Computed values

With r2SCAN+rVV10, we obtain for PCl3 adsorbed on the hydroxylated monoclinic HfO2 (-111) surface (2.3 terminal OH/nm² and 2.3 bridging OH/nm²) (coverage 0.76 per nm², intact) (remark: at best metastable, as a reacted form is lower in r2SCAN+rVV10) a closest bonding distance of adsorbate Cl to surface Hf of 2.88 Å and a maximum change in P–Cl bond length upon adsorption of 0.063 Å.
Calculations on the gas-phase electron–BCl(NH2)2 collision process yielding the B(NH2)2⁺ fragment ion, a neutral Cl atom and 2 free electrons with B2GP-PLYP-D3(BJ)//ωB97X-D3(BJ) (remark: not checked against measurements) yield a 0 K thermochemical threshold energy of 11.01 eV.
With r2SCAN-D4//ωB97X-D3(BJ), we obtain for the gas-phase reaction MoO2Br2 + cyclo[OSiH2OSiH2OSiH2OSiH2] → MoO2(OSiH2OSiH2OSiH2OSiH2Br)Br (second reactant: a molecular model of a siloxane ring of four Si; surface modeled: silica) (remark: not checked against measurements) a heat of reaction ΔH at 298 K of 9.4 kJ/mol.
Calculations on the initial uptake of methylsilane with no inhibitor on bare Si(100), with buckled dimers (p(2×2)) versus amorphous Al2O3 with 7.2 OH per nm² (precursor at 10 Pa) with transition-state theory on HSE06-D3(BJ)//r2SCAN+rVV10 (no better than guessing on published processes) (remark: r2SCAN+rVV10 missed its lab check on sticking probabilities; first steps on ideal surfaces, not a film's selectivity; one patch of a glass that a learned potential made; the slab has a lower form; this approach missed its lab check on selectivity; uptake on Al2O3 may be too high; uptake on bare Si may be too low) yield a log10 R_uptake(bare Si) − log10 R_uptake(Al2O3) at 400 °C of 5.4 and a log10 R_uptake(bare Si) − log10 R_uptake(Al2O3) at 500 °C of 4.8.
With ωB97M-V/SMD//B3LYP-D4, we obtain for the intermediate in the aqueous cleavage of the Si-N bond of SiCl(OH)2-NHSiH3 (a cluster model of nitride with leftover Cl) by F⁻ (3 further explicit waters, etchant at 1 mol/L, associative path; at this point: adduct) a Si–N(leaving group) Wiberg bond index of 0.75, a central Si atomic charge (IAO) of 1.79 e, a leaving-nitrogen IAO charge of -1.18 e and a Wiberg bond order of the new Si–F bond of 0.47.
With HSE, we obtain for an O vacancy with added F near the interface of amorphous HfO2 on amorphous InGaZnO4 (6.3 Å into the amorphous InGaZnO4 from interface 1) (remark: one site in one model; includes a wider rearrangement of the stack; not checked against measurements) a binding energy Eb referenced to an isolated F atom, positive for a bound state, for the Fermi level at the conduction band minimum of amorphous InGaZnO4 of 4.80 eV.
Calculations on a Ca substitutional on Si in beta-silicon nitride (charge -2) with PBEsol (partly with r2SCAN force constants) + T-matrix (remark: not checked against measurements; the defect's scattering is probably a little low; a weak resonance can come from the cell's size; this method makes the pure crystal's conductivity far too high) yield a resonant frequency of phonon–defect scattering of 2.6 THz.
Calculations on CH4 on the Si(100)-(2×1):H surface, one H on every dimer atom (coverage 0.85 per nm², intact) with r2SCAN+rVV10 yield a shortest non-bonded adsorbate C to surface H distance of 3.02 Å and a maximum change in C–H bond length upon adsorption of 0.002 Å.
With HISS, we obtain for a Si vacancy (V_Si) near the interface of SiO2 with the polar basal faces of 4H-SiC (3.2 Å into the 4H-SiC from interface 1, the Si face, (0001), of 4H-SiC against SiO2, at a site bonded to 4 C) (remark: one site in one model; a metastable level in HSE06; the defect moves or rebonds away from this site; the same calculation in HSE06 missed its lab check) a trap energy ET − EV for the +1/0 transition, with EV of 4H-SiC of 2.73 eV and a trap energy ET − EV for the 0/-1 transition, with EV of 4H-SiC of 1.29 eV.
With ωB97M-V/SMD//B3LYP-D4, we obtain for the cleavage of the In–N bond by aqueous OH⁻ in the In(OH)2(H2O)-NHIn(OH)2(H2O) cluster model of InN (3 further explicit waters, etchant at 1 mol/L, hydrolysis) (remark: this method missed its lab check; includes the metal's uptake of water; the metal may hold too few waters; forms with a further bridge, which can be much lower, were left out) an electronic energy of the reactant complex relative to the isolated reactants of -134.3 kJ/mol, an electronic energy change from isolated reactants to the transition state for indium–nitrogen bond cleavage of -71.8 kJ/mol and an Eel(product complex) − Eel(separated reactants) of -136.4 kJ/mol.
With optB88-vdW//rev-vdW-DF2, we obtain for the reaction Co(Cp)* + H* → Co* + CpH* on Co(0001) (remark: the same calculation in rev-vdW-DF2 missed its lab check; only an estimate, as no saddle converged) an ETS − EIS, with the reactants adsorbed separately as the initial state of 1.42 eV.
Calculations on H atom transfer from adsorbed C2H6 to the Si-terminated C54-TiSi2(111) surface, leaving C2H5* with r2SCAN+rVV10//rev-vdW-DF2 (remark: the same calculation in rev-vdW-DF2 missed its lab check) yield an Ea from the adsorbed reactant of 1.44 eV and a transition-state energy relative to the gas-phase reactant of 1.22 eV.
With r2SCAN molecular dynamics, we obtain for a primary N recoil in aluminum nitride (P6_3mc, no. 186) (wurtzite structure, bonded to 4 Al, 192-atom cell at 0 K, kicked along [0.11 0.08 -0.19 -1], 10° from pointing at a bonded neighbour, on a line that passes 0.3 Å from the Al atom 1.9 Å ahead, one trajectory after a recoil of 51.4 eV) an excess potential energy over the defect-free crystal at t = 2.54 fs of 10.68 eV, an excess potential energy over the defect-free crystal at t = 3.41 fs of 22.75 eV, an excess potential energy over the defect-free crystal at t = 5.44 fs of 27.73 eV, an excess potential energy over the defect-free crystal at t = 8.32 fs of 7.61 eV, an excess potential energy over the defect-free crystal at t = 12.07 fs of 12.06 eV and an excess potential energy over the defect-free crystal at t = 17.76 fs of 28.22 eV.
With GGA-PBEsol, we obtain for a coherent epitaxial Ru film on Au(110) (remark: the same calculation in r2SCAN+rVV10 missed its lab check on wetting) a wetting energy per atom for monolayer 1 (relative to unstrained bulk metal, negative if wetting is favorable) of 2.22 eV, a layer 2 addition energy per atom, relative to the equilibrium bulk metal of 0.38 eV, a change in surface energy on adding the first monolayer, relative to the bulk metal of 3.01 J/m^2, a binding energy per atom of the first monolayer relative to free atoms (positive = bound) of 5.55 eV and a ΔE_bury per atom (first ML beneath one substrate layer) of -0.60 eV.
Calculations on an O atom (bonded to 4 In; 2.76 Å from the defect) at an O vacancy holding one H (charge +1; as H on metal; the missing O was bonded to 2 In, 1 Ga and 1 Zn; nearest metals Zn at 2.0 Å, In at 2.1 Å, Ga at 2.3 Å, In at 2.5 Å and Zn at 3.2 Å) in amorphous In-Ga-Zn oxide (In:Ga:Zn = 3:1:2) with r²SCAN (remark: not checked against measurements; a learned potential made the glass; without the cell's charged background, about 0.2 eV higher per unit of positive charge; with the core hole its sign may differ) yield a ΔEB(O 1s, initial state) with respect to the pristine-film O average of -0.15 eV and a defect-induced initial-state shift in the O 1s binding energy of the same atom of 0.15 eV.
Calculations on the reaction SiH3SiH* → SiH3* + SiH* on Si-terminated TaSi2(10-12) with rev-vdW-DF2 (remark: not checked against measurements) yield a ΔrE for separately adsorbed species of -0.28 eV.
With r²SCAN, we obtain for one H atom captured in an O vacancy in a-InGaZnO_x (In:Ga:Zn = 2:1:2) (charge 0, with H bonded to In at 1.79 Å, In at 1.98 Å, and 2.47 Å from the nearest O) (remark: a learned potential made the glass) a net atomic charge of H from Bader analysis of -0.41 e.
With HSE06 (partly with r2SCAN force constants) + T-matrix and Boltzmann transport, we obtain for a C substitutional on O in bixbyite indium(III) oxide (charge -1, 1 unpaired electron, no free-carrier scattering, 1e20 defects/cm³, 300 K, relaxation-time approximation) (remark: the same calculation in r2SCAN missed its lab check on dopants that give free carriers; the defect's scattering is probably a little low; leaves out scattering by the defect's spin or reorientation; the change in the bonds probably reaches beyond the atoms calculated) a vibrational frequency below which modes carry 50% of the phonon heat flux of 1.4 THz and a phonon mean free path (MFP) at which cumulative κ reaches 50% of the total of 120 nm.
With rev-vdW-DF2, we obtain for an adlayer of PF3 on Al/Ir-terminated IrAl(110) (1.02 nm² cell) (remark: a forced packing, past saturation) a WF at 6.8 per nm² of 4.97 eV, a layer-averaged Bader charge of the adsorbates at a surface density of 6.8 nm⁻² of -0.01 e, a WF at 7.8 per nm² of 5.04 eV and a layer-averaged Bader charge of the adsorbates at a surface density of 7.8 nm⁻² of -0.11 e.
Calculations on the reaction CH2CNCH* → CHCNCH* + H* on Ir(111) with rev-vdW-DF2 (remark: not checked against measurements) yield a ΔrE for separately adsorbed species of -0.23 eV.
With ωB97X-D3(BJ), we obtain for gaseous CuCp2 (name: bis(cyclopentadienyl)copper) a Hirshfeld charge on Cu of 0.52 e, a net Hirshfeld charge per cyclopentadienyl (Cp) ligand of -0.26 e, an unpaired spin population on copper from Hirshfeld analysis of 0.38 and a Hirshfeld spin population on each cyclopentadienyl ligand of 0.31.
With HSE, we obtain for F at an interstitial site in alpha-germanium selenide (Pnma, no. 62) (remark: this charge state isn't settled) a d_min(F–Ge), q = +1 of 1.75 Å and a d_min(F–Ge), q = -1 of 1.80 Å.
With r2SCAN+rVV10, we obtain for the ligand transfer F* + AlH(CH3)2 → H* + AlF(CH3)2, which hands H to a top Ga atom (originally bonded to 3 F and 2 O) on fluorinated β-Ga2O3(010) with 11.6 F/nm² (1.37 nm² cell) (remark: not checked against measurements; the surface is metastable, as it has a lower form) a pre-reaction adsorption energy, negative for a bound state of -2.85 eV, an energy change of reaction, separated reactants to products after desorption of -1.05 eV, a reaction energy with products still adsorbed, relative to the separated reactants of -2.51 eV and an energy to desorb the gaseous product of 1.46 eV.
With optB88-vdW//rev-vdW-DF2, we obtain for the cyclo[BBB](ad) → BBB(ad) isomerization at the Rh(111) surface (remark: the same calculation in rev-vdW-DF2 missed its lab check; the saddle has no imaginary mode on a rigid slab) an Ea from the adsorbed reactant of 0.00 eV.
Calculations on the dissociation of adsorbed MoI3 into adsorbed MoI2 and I on Mo(110) with r2SCAN+rVV10//rev-vdW-DF2 (remark: the same calculation in rev-vdW-DF2 missed its lab check; a bond is so stretched that an adsorbate may be little more than its pieces; the barrier may be too low, as DFT didn't follow the whole path) yield an Ea from the adsorbed reactant of 0.17 eV.
With DLPNO-CCSD(T)/CBS//B3LYP-D4 plus ωB97M-V/SMD solvation, we obtain for the rupture of the Ge–O linkage of Ge(OH)3-OH by the F⁻ anion with water as solvent (3 further explicit waters, etchant at 1 mol/L, associative path) (remark: this method missed its lab check) a Gibbs energy of activation at 25 °C taken as the largest increase from the reactants or any preceding minimum of 83.8 kJ/mol and a decadic logarithm of the Eyring–Polanyi rate per bond in s⁻¹ at 25 °C with etchant at 1 mol dm⁻³ of -1.9.
With ωB97M-V//ωB97X-D3(BJ), we obtain for gaseous GaMe(vinyl) (name: methyl(vinyl)gallium) an E(cation, optimized) − E(cation, neutral geometry) of -1.18 eV and an E(anion//anion) − E(anion//neutral) of -0.45 eV.
With r2SCAN+rVV10 on rev-vdW-DF2 geometries, we obtain for an ordered monolayer of the carboxylic acid C11H5F17O2 (R-COOH → RCOO* + ½ H2, R = 1H,1H,2H,2H-perfluorodecyl) on pristine Cu(100) (3.16 molecules per nm², 1 per cell) (remark: this kind of calculation missed its lab check; such changes were mostly too negative) a work function shift ΔΦ on coating of 0.58 eV.
With LAK ΔSCF on r2SCAN geometries, we obtain for an O atom (neighbours Zn at 1.93 Å (which has 5 O), In at 2.12 Å (6 O), In at 2.15 Å (6 O), In at 2.27 Å (6 O)) in amorphous oxide of In and Zn in the atomic ratio 1:1 (defect-free, quenched sample 3) (remark: not checked against measurements; a learned potential made the glass) an O 1s binding energy relative to the average for oxygen in the defect-free film of -0.14 eV.
Calculations on an isolated pair of neutral Rb and Tl atoms (lowest electronic state found, relative to the separate atoms) with scalar-relativistic CCSD(T) (remark: not checked against measurements; lacks spin-orbit coupling, which matters here) yield an interaction energy at a separation of 1.1 Å of 176.1 eV, an interaction energy at a separation of 1.2 Å of 117.6 eV, an interaction energy at a separation of 1.3 Å of 80.12 eV, an interaction energy at a separation of 1.4 Å of 55.45 eV, an interaction energy at a separation of 1.5 Å of 38.87 eV and an interaction energy at a separation of 1.6 Å of 27.54 eV.
Calculations on CH2N_ad → CH2_ad + N_ad on δ-Ni2Si (100) (Ni-terminated, axes b < a < c) with r2SCAN+rVV10//rev-vdW-DF2 (remark: the same calculation in rev-vdW-DF2 missed its lab check) yield an Ea from the adsorbed reactant of 1.39 eV.
With r2SCAN+rVV10, we obtain for a single Co adatom on monolayer h-BN (unreacted with the surface) (remark: this method missed its lab check) a binding energy relative to the free atom (positive = bound) of 0.75 eV.